Simulation summary

With r²SCAN, we obtain for a Pb substitutional on In in SrPtIn (No. 157) (1 out of 9) a lattice constant a of 7.702 Å, a lattice constant c of 4.305 Å, a mean distance from the doped site to its 12 nearest neighbours of 3.277 Å and a change in volume per atom of 0.524 %.

Calculations on a neutral Ca vacancy (13-fold site) in Ca3Cu4Si2 (No. 12) (27-atom supercell) with HSE06 yield a density of states within about 0.4 eV of the Fermi level of 0.356 states/eV per atom.

Calculations on neutral interstitial H in La2PtPdP2 (No. 187) (24-atom supercell) with GGA-PBEsol yield a density of states within about 0.4 eV of the Fermi level of 0.321 states/eV per atom.

With HSE06, we obtain for Si substituting for Bi in SrZnBiF (P4/nmm) (1 in 8) a calculated widest gap near the Fermi level of 0.407 eV and a calculated gap between filled and empty levels of 0.000 eV.

Calculations on the Y2IrNi (010) surface (No. 38) (t_film = 3.9 Å) with GGA-PBEsol yield a surface energy of 1.39 J/m2.

Calculations on a P substitutional on Te (site 2 of 4) in Sb6S2Te7 (No. 12) (1 out of 21) with HSE06 yield a calculated gap between filled and empty levels of 0.000 eV.

Calculations on the Y2CrMnO6 (010) surface (No. 14) (t_film = 11.3 Å) with GGA-PBEsol (remark: not the ground state) yield an ionization energy of 4.11 eV.

With HSE12s, we obtain for the TiTa2NbC4 (100) surface (No. 119) (t_film = 4.4 Å) (remark: doubtful) a density of states within about 0.2 eV of the Fermi level of 0.364 states/eV per atom.

Calculations on the (100) surface of BeCu2Br4 (I-42m) (8.4 Å film) with HSE06 yield a calculated band gap of 4.04 eV.

Calculations on an Au substitutional on Pt in Pt2Ni3 (No. 166) (25% Au doping) with GGA-PBEsol yield a lattice constant a of 2.666 Å, a lattice constant c of 31.13 Å, a mean distance from the doped site to its 12 nearest neighbours of 2.677 Å and a change in volume per atom of 1.524 %.

Calculations on a neutral N vacancy (site 3 of 4) in V3Mo5N8 (No. 10) (supercell size: 32 atoms, reference: pure elements) with r2SCAN+SOC (remark: doubtful: it includes the strain energy of another functional's geometry) yield a formation energy of 2.73 eV.

Calculations on a (11-20) film of Y4PdCu2Zn (about 7 Å thick ({110} on the underlying cubic axes), with Au for the outermost Cu) with MS-PBEl yield a density of states within about 0.2 eV of the Fermi level of 0.818 states/eV per atom.

With r2SCAN+D4, we obtain for a P substitutional on C (site 2 of 2) in LiC2O2 (No. 12) (1 out of 20) a net spin moment of the cell of 1 μB and a largest spin moment on one atom of 0.138 μB.

With vdW-DF3-opt2, we obtain for a neutral Ag vacancy (4-fold site) in SrAg5Se4 (Immm) (30-atom cell, from the pure elements) (remark: doubtful: it includes the strain energy of another functional's geometry) a formation energy of 0.57 eV.

Calculations on the MoMnFeGa (110) surface (No. 216) (t_film = 6.1 Å) with GGA-PBEsol yield a work function of 4.83 eV.

Calculations on a Sn substitutional on As in CsZnAs (No. 12) (1 out of 12) with AM05 (remark: doubtful) yield a net spin moment of the cell of 0.332 μB and a largest spin moment on one atom of 0.167 μB.

Calculations on an Ag substitutional on Si in orthorhombic PtSi (1 out of 16) with HSE06 yield a density of states within about 0.4 eV of the Fermi level of 0.172 states/eV per atom.

Calculations on an I substitutional on S (site 4 of 10) in Hf2Zr2NbS10 (No. 156) (1 out of 30) with rMS-RPBEl yield a density of states within about 0.4 eV of the Fermi level of 0.281 states/eV per atom.

With HSE06, we obtain for Cr substituting for Mo in MoCuAl4 (P4/mmm) (1 in 4) (remark: doubtful) a net spin moment of the cell of 0.986 μB.

Calculations on ordered Cd0.5Hg0.5Se0.5Te0.5 (No. 26) with BEEF-vdW (remark: doubtful: it includes the strain energy of another functional's geometry) yield a formation energy of -0.26 eV/atom.

With GGA-PBEsol, we obtain for ordered In0.6Ga0.4P (No. 119) a volume of 23.2 Å³/atom.

Calculations on Hg substituting for Ag (site 1 of 3) in CsAg3F6 (P1) (1 in 9) with GGA-PBEsol yield a substitution energy of -0.59 eV.

With r²SCAN, we obtain for a Pb substitutional on Bi in KBiO2 (No. 15) (1 out of 8) a substitution energy of 1.25 eV.

Calculations on Hf2NiCu3Ga2 (P3m1) with r²SCAN yield a volume of 14.7 Å³/atom.